With HSE06@PBE, we obtain for a 2D sheet of aluminium monosulfide a theoretical bandgap of 2.92 eV.